{"formula": "titanium molybdenum tantalum sulfide TiMo2TaS8", "sg": "P-6m2, No. 187", "xc": "GFN1-xTB (tight binding)", "remark": "doubtful: it relaxed to a cell whose proportions differ from the given one's by over 8%", "C33 [GPa]": 86.03, "C44 [GPa]": 4.18, "Hill-averaged Poisson ratio": 0.339}
{"formula": "SrRh2Al2 intermetallic", "sg": "P4/nmm, No. 129", "xc": "DFT (PBEsol)", "C33 [GPa]": 134.8, "C44 [GPa]": 37.41, "Hill-averaged Poisson ratio": 0.342, "isotropic aggregate V_P [km s⁻¹]": 4.935, "transverse sound velocity v_t of the polycrystalline aggregate [km s⁻¹]": 2.419, "θ_D from elastic constants [K]": 304.9}
{"formula": "niobium indium sulfide Nb6InS8", "sg": "P3, No. 143", "xc": "HSE06 hybrid DFT", "C33 [GPa]": 253.7, "C44 [GPa]": 75.10, "Hill-averaged Poisson ratio": 0.229}
{"formula": "Ta3Cr intermetallic", "sg": "P4/mmm, No. 123", "xc": "r2SCAN meta-GGA", "C33 [GPa]": 263.0, "C44 [GPa]": 22.54, "Hill-averaged Poisson ratio": 0.428, "isotropic aggregate V_P [km s⁻¹]": 4.095, "transverse sound velocity v_t of the polycrystalline aggregate [km s⁻¹]": 1.456, "θ_D from elastic constants [K]": 193.8}
{"formula": "ordered Ba0.5Ca0.5CuSi", "sg": "P-3m1, No. 164", "xc": "DFT (PBEsol)", "C33 [GPa]": 72.98, "C44 [GPa]": 33.19, "Hill-averaged Poisson ratio": 0.297, "isotropic aggregate V_P [km s⁻¹]": 4.688, "transverse sound velocity v_t of the polycrystalline aggregate [km s⁻¹]": 2.518, "θ_D from elastic constants [K]": 299.2}
{"formula": "ScPtAu intermetallic", "sg": "I4mm, No. 107", "xc": "DFT (PBEsol)", "C33 [GPa]": 242.6, "C44 [GPa]": 63.25, "Hill-averaged Poisson ratio": 0.373}
{"formula": "Nb6MoCr intermetallic", "sg": "I4/mmm, No. 139", "xc": "DFT (PBEsol)", "C33 [GPa]": 301.5, "C44 [GPa]": 33.43, "Hill-averaged Poisson ratio": 0.393, "isotropic aggregate V_P [km s⁻¹]": 5.415, "transverse sound velocity v_t of the polycrystalline aggregate [km s⁻¹]": 2.278, "θ_D from elastic constants [K]": 301.8}
{"formula": "Ge3NZr5", "sg": "P63/mcm, No. 193", "xc": "HISS", "C33 [GPa]": 309.1, "C44 [GPa]": 101.7, "Hill-averaged Poisson ratio": 0.218}
{"formula": "Ti2Ru3Ga intermetallic", "sg": "P4/mmm, No. 123", "xc": "DFT (PBEsol)", "C33 [GPa]": 402.9, "C44 [GPa]": 85.23, "Hill-averaged Poisson ratio": 0.303, "isotropic aggregate V_P [km s⁻¹]": 6.327, "transverse sound velocity v_t of the polycrystalline aggregate [km s⁻¹]": 3.366, "θ_D from elastic constants [K]": 466.0}
{"formula": "LaAg2Sn intermetallic", "sg": "P63/mmc, No. 194", "xc": "DFT (PBEsol)", "C33 [GPa]": 102.8, "C44 [GPa]": 21.22, "Hill-averaged Poisson ratio": 0.385, "isotropic aggregate V_P [km s⁻¹]": 3.526, "transverse sound velocity v_t of the polycrystalline aggregate [km s⁻¹]": 1.524, "θ_D from elastic constants [K]": 179.7}
{"formula": "AsBiGa2", "sg": "I-42d, No. 122", "xc": "PBEsol+D3(BJ)", "C33 [GPa]": 86.36, "C44 [GPa]": 40.07, "Hill-averaged Poisson ratio": 0.281}
{"formula": "Ge7Si5C2", "sg": "R3m", "xc": "DFT (PBEsol)", "C33 [GPa]": 217.3, "C44 [GPa]": 53.67, "Hill-averaged Poisson ratio": 0.246, "Vickers hardness predicted by an empirical model [GPa]": 8.274}
{"formula": "GeMgO6Y2", "sg": "R-3, No. 148", "xc": "DFT (PBEsol)", "C33 [GPa]": 240.6, "C44 [GPa]": 51.74, "Hill-averaged Poisson ratio": 0.301, "isotropic aggregate V_P [km s⁻¹]": 6.272, "transverse sound velocity v_t of the polycrystalline aggregate [km s⁻¹]": 3.347, "θ_D from elastic constants [K]": 501.6}
{"formula": "CCr2N3W2", "sg": "P-6m2, No. 187", "xc": "HSE06 hybrid DFT", "C33 [GPa]": 903.3, "C44 [GPa]": 181.8, "Hill-averaged Poisson ratio": 0.243}
{"formula": "Ni3AuZn2 intermetallic", "sg": "P4/mmm, No. 123", "xc": "DFT (PBEsol)", "C33 [GPa]": 189.2, "C44 [GPa]": 115.8, "Hill-averaged Poisson ratio": 0.376, "isotropic aggregate V_P [km s⁻¹]": 4.643, "transverse sound velocity v_t of the polycrystalline aggregate [km s⁻¹]": 2.071, "θ_D from elastic constants [K]": 302.2}
{"formula": "calcium gold antimonide CaAuSb", "sg": "P63mc, No. 186", "xc": "DFT (PBEsol)", "C33 [GPa]": 69.05, "C44 [GPa]": 40.12, "Hill-averaged Poisson ratio": 0.282, "isotropic aggregate V_P [km s⁻¹]": 3.610, "transverse sound velocity v_t of the polycrystalline aggregate [km s⁻¹]": 1.989, "θ_D from elastic constants [K]": 229.8}
{"formula": "MgCdHg2S4", "sg": "I-42m", "xc": "DFT (PBEsol)", "C33 [GPa]": 69.77, "C44 [GPa]": 24.50, "Hill-averaged Poisson ratio": 0.374, "isotropic aggregate V_P [km s⁻¹]": 3.808, "transverse sound velocity v_t of the polycrystalline aggregate [km s⁻¹]": 1.710, "θ_D from elastic constants [K]": 197.7}
{"formula": "MoRh3Zn2", "sg": "P4/mmm", "xc": "DFT (PBEsol)", "C33 [GPa]": 257.9, "C44 [GPa]": 144.1, "Hill-averaged Poisson ratio": 0.307, "isotropic aggregate V_P [km s⁻¹]": 5.734, "transverse sound velocity v_t of the polycrystalline aggregate [km s⁻¹]": 3.027, "θ_D from elastic constants [K]": 422.7}
{"formula": "lithium tin arsenide LiSnAs", "sg": "R-3m, No. 166", "xc": "DFT (PBEsol)", "C33 [GPa]": 61.85, "C44 [GPa]": 36.43, "Hill-averaged Poisson ratio": 0.234}
{"formula": "SrMg3La2 intermetallic", "sg": "P4/mmm, No. 123", "xc": "DFT (PBEsol)", "C33 [GPa]": 41.15, "C44 [GPa]": 30.93, "Hill-averaged Poisson ratio": 0.243, "isotropic aggregate V_P [km s⁻¹]": 3.771, "transverse sound velocity v_t of the polycrystalline aggregate [km s⁻¹]": 2.197, "θ_D from elastic constants [K]": 229.7}
{"formula": "ordered Ta5Ge2.5Si0.5", "sg": "I422, No. 97", "xc": "DFT (PBEsol)", "C33 [GPa]": 345.2, "C44 [GPa]": 123.6, "Hill-averaged Poisson ratio": 0.261}
{"formula": "tin platinum selenide Sn2PtSe6", "sg": "P-31m, No. 162", "xc": "vdW-DF2", "C33 [GPa]": 20.73, "C44 [GPa]": 4.63, "Hill-averaged Poisson ratio": 0.276}
{"formula": "TiCrP", "sg": "P-62m", "xc": "r2SCAN meta-GGA", "C33 [GPa]": 338.1, "C44 [GPa]": 155.2, "Hill-averaged Poisson ratio": 0.247, "isotropic aggregate V_P [km s⁻¹]": 8.273, "transverse sound velocity v_t of the polycrystalline aggregate [km s⁻¹]": 4.798, "θ_D from elastic constants [K]": 680.7}
{"formula": "scandium aluminum telluride Sc3AlTe6", "sg": "R-3, No. 148", "xc": "r2SCAN meta-GGA", "C33 [GPa]": 77.03, "C44 [GPa]": 26.67, "energy relative to the composition-weighted average of Sc2Te3 and Al2Te3 in their R-3 forms [meV/atom]": 22.70, "Hill-averaged Poisson ratio": 0.228, "isotropic aggregate V_P [km s⁻¹]": 3.744, "transverse sound velocity v_t of the polycrystalline aggregate [km s⁻¹]": 2.222}
{"formula": "Lu2Au2Sn intermetallic", "sg": "P42/mnm, No. 136", "xc": "DFT (PBEsol)", "C33 [GPa]": 154.6, "C44 [GPa]": 56.73, "Hill-averaged Poisson ratio": 0.300, "isotropic aggregate V_P [km s⁻¹]": 3.475, "transverse sound velocity v_t of the polycrystalline aggregate [km s⁻¹]": 1.858, "θ_D from elastic constants [K]": 222.2}
{"formula": "cesium gold manganese bromide Cs2AuMnBr6", "sg": "I4/mmm, No. 139", "xc": "DFT (PBEsol)", "C33 [GPa]": 39.13, "C44 [GPa]": 5.87, "highest spin moment of any atom [μB]": 3.751, "Hill-averaged Poisson ratio": 0.279, "isotropic aggregate V_P [km s⁻¹]": 2.183, "transverse sound velocity v_t of the polycrystalline aggregate [km s⁻¹]": 1.209}
{"formula": "LaScGa2", "sg": "P4/mmm", "xc": "HISS", "C33 [GPa]": 125.6, "C44 [GPa]": 60.11, "Hill-averaged Poisson ratio": 0.261}
{"formula": "Ti4NbRu5 intermetallic", "sg": "P4/mmm, No. 123", "xc": "DFT (PBEsol)", "C33 [GPa]": 413.3, "C44 [GPa]": 92.63, "Hill-averaged Poisson ratio": 0.304, "isotropic aggregate V_P [km s⁻¹]": 6.485, "transverse sound velocity v_t of the polycrystalline aggregate [km s⁻¹]": 3.438, "θ_D from elastic constants [K]": 470.6}
{"formula": "Pb3P2Se6", "sg": "P-3", "xc": "DFT (PBEsol)", "C33 [GPa]": 60.47, "C44 [GPa]": 16.84, "largest normal-mode wavenumber at the simulation cell's Brillouin-zone center [1/cm]": 366.2, "Hill-averaged Poisson ratio": 0.367, "isotropic aggregate V_P [km s⁻¹]": 2.859, "transverse sound velocity v_t of the polycrystalline aggregate [km s⁻¹]": 1.309}
{"formula": "V5Pt4Ni intermetallic", "sg": "P4/mmm, No. 123", "xc": "DFT (PBEsol)", "C33 [GPa]": 416.2, "C44 [GPa]": 164.6, "Hill-averaged Poisson ratio": 0.274, "isotropic aggregate V_P [km s⁻¹]": 5.728, "transverse sound velocity v_t of the polycrystalline aggregate [km s⁻¹]": 3.195, "θ_D from elastic constants [K]": 446.2}
{"formula": "titanium tantalum antimonide TiTaSb", "sg": "I4/mmm, No. 139", "xc": "DFT (PBEsol)", "C33 [GPa]": 285.6, "C44 [GPa]": 31.07, "Hill-averaged Poisson ratio": 0.378}
{"formula": "Ni3B (trinickel boride)", "sg": "I-4, No. 82", "xc": "DFT (PBEsol)", "C33 [GPa]": 392.7, "C44 [GPa]": 100.9, "Hill-averaged Poisson ratio": 0.368}